DFT results

compound; symmetry; theory; remark; total energy with respect to the P-6m2 configuration with 35% unlike-atom pairs [meV atom⁻¹]
NbSeTe; P3m1, no. 156; LDA; doubtful: it includes the strain energy of another functional's geometry; -1.093